DFT results

* Nb-In compound Nb3In (Pm-3n, No. 223), -0.5% biaxial strain in the (110) plane: r2SCAN+SOC density of states N(E) averaged over approximately E_F ± 0.2 eV 1.431 states/eV per atom, E_strained − E_unstrained -0.198 meV/atom, average in-plane stress (tensile positive) 0.484 GPa
* Al4NAs3 (Pmm2): HSE06 density of states N(E) averaged over approximately E_F ± 0.2 eV 0.011 states/eV per atom
* YFe2GeSi (I4mm), +1.5% biaxial strain in the (001) plane: r²SCAN (remark: doubtful: it relaxed to a cell whose proportions differ from the given one's by over 8%) density of states N(E) averaged over approximately E_F ± 0.2 eV 0.309 states/eV per atom, spin polarisation of the electronic states near the Fermi level -1.50 %, highest spin moment of any atom 2.728 μB, E_strained − E_unstrained 5.134 meV/atom, average in-plane stress (tensile positive) 3.304 GPa
* Ta2NbN3 (Amm2): optB86b-vdW density of states N(E) averaged over approximately E_F ± 0.2 eV 0.049 states/eV per atom
* Hf3C2 (hafnium carbide) (R-3m, No. 166): r2SCAN+rVV10 density of states N(E) averaged over approximately E_F ± 0.2 eV 0.468 states/eV per atom
* Ti-Ga compound Ti2Ga (Immm, No. 71): LDA density of states N(E) averaged over approximately E_F ± 0.2 eV 0.760 states/eV per atom, ⟨v_F⟩ 2.639 10⁵ m/s
* Ge5C3 (R3m): rev-vdW-DF2 density of states N(E) averaged over approximately E_F ± 0.2 eV 0.160 states/eV per atom
* In3BN2P2 (P-4m2, No. 115), -1.5% biaxial strain in the (001) plane: PBEsol+D3 density of states N(E) averaged over approximately E_F ± 0.2 eV 0.133 states/eV per atom